DFT results

| Compound | Symmetry | Case | Functional | Result | measured |
|---|---|---|---|---|---|
| Co3NiSi8 | Pm-3m, cubic | Sn_Si, 1 in every 16 substituted | DFT (LDA) | lattice parameter a 5.352 Å; mean dopant–neighbour distance over the 4 closest atoms 2.412 Å; change in average atomic volume 3.244 % | - |
| Ni5Zr | F-43m, cubic | - | DFT (LDA) | lattice parameter a 6.539 Å | a = 6.702 Å (C15b) |
| SnGe4STe4 | P1 | - | rVV10 | lattice parameter a 4.249 Å; b-axis length 4.249 Å; lattice parameter c 18.56 Å | - |
| GeS | - | sheet | DFT-r2SCAN | lattice parameter a 3.534 Å; b-axis length 4.696 Å; thickness excluding van der Waals radii 2.605 Å | - |
| Sn3SiGe4 | P-43m | P substituting for Ge, 12.5% P | DFT-PBE | lattice parameter a 6.051 Å; mean dopant–neighbour distance over the 4 closest atoms 2.617 Å; change in average atomic volume -0.117 % | - |
| rock-salt rubidium chloride | - | - | DFT-r2SCAN | lattice parameter a 6.615 Å; crystal density 2.775 g cm⁻³; avg. NN distance rNN 3.307 Å; shortest interatomic contact 3.307 Å | a = 6.51 Å (fcc, 0 K, extrapolated from room temperature to static limit, zero-point motion removed), density = 2.76 g/cm³ (NaCl type) |
| Al2CS | R3m | - | DFT-PBEsol | lattice parameter a 3.403 Å; lattice parameter c 18.90 Å | - |
| HfO8Si2Ti | I-4m2, tetragonal | - | DFT-PBE | lattice parameter a 6.514 Å; lattice parameter c 5.963 Å | - |